According to HSE, BaCaN12 [Pm] has an average distance from Ba to its 9 nearest neighbors of 2.902 Å and an average distance from Ca to its 9 nearest neighbors of 2.741 Å.